Computed values

* Cs4TeHI (I4mm), (100) surface, 14.1 Å film: PET-OMat-S (machine-learned potential) surface energy 0.14 J/m2
* Rb5AuO2Te (P4/mmm): r2SCAN+rVV10 calculated band gap 1.22 eV
* LuOBr, Te on the Br site in a sheet, 12.5% Te: optPBE-vdW (remark: doubtful: the moment doesn't fit the electron count, so bands are partly filled on this k-mesh) net spin moment of the cell 0.778 μB, largest spin moment on one atom 0.320 μB
* RbSbS2 (P-1, no. 2), neutral Rb monovacancy (site 1 of 2), 32-atom cell: DFT-LDA net spin moment of the cell 1.002 μB, largest spin moment on one atom 0.123 μB
* Al4RhRu3 (P4/mmm, no. 123), Zn on the Al site (next to 4 Rh and 4 Ru), 1 in 16: AM05 density of states within about 0.4 eV of the Fermi level 0.621 states/eV per atom
* HfZr3NbN5 (R3m), neutral Zr vacancy (site 1 of 3), 30-atom cell: HSEsol density of states within about 0.4 eV of the Fermi level 0.269 states/eV per atom
* GaAuNi2 (P4/mmm, no. 123), neutral Au monovacancy, 32-atom cell, from the pure elements: r2SCAN meta-GGA formation energy 1.59 eV
* Zr7C2N5 (C2/m, no. 12), neutral Zr monovacancy (site 3 of 4), 42-atom cell: DFT (PBEsol) density of states within about 0.4 eV of the Fermi level 0.248 states/eV per atom
* YSc3In3N7 (Cm), Hg substituting for In (site 2 of 3), 1 in 9: MACE-MPA-0+D3(BJ) (machine-learned potential) substitution energy 2.04 eV
* alpha-quartz GeO2 (P3121), Se substituting for O, 2.08% Se: HSE06 hybrid DFT calculated widest gap near the Fermi level 3.504 eV, calculated gap between filled and empty levels 3.504 eV [measured: undoped GeO2 (hexagonal, quartz type, P3121): band gap 6.6 eV]
* (100) AgYS2 surface (P2/m, no. 10), 13.0 Å film: N12 (remark: doubtful: it includes the strain energy of another functional's geometry) surface energy 0.26 J/m2
* Al4Ni2MoTi (Pmm2, no. 25), neutral Al monovacancy (next to 4 Al, 2 Mo, 6 Ni and 2 Ti), 32-atom cell, from the pure elements: HSE06 hybrid DFT (remark: doubtful: it includes the strain energy of another functional's geometry) formation energy 3.02 eV
* Ti3In2 (R-3m): PET-OMat-S (machine-learned potential) (remark: without LO-TO splitting) highest zone-center phonon 230 cm-1
* MgBaPF (P4/nmm, no. 129): HSE06 hybrid DFT volume 22.2 Å³/atom
* MgHg2ZnS4 (R3m): DFT (PBEsol) calculated smallest direct gap 0.537 eV
* HgZnS2 (P-4m2), In substituting for Hg, 1 in 8: r2SCAN meta-GGA (remark: doubtful) substitution energy -0.28 eV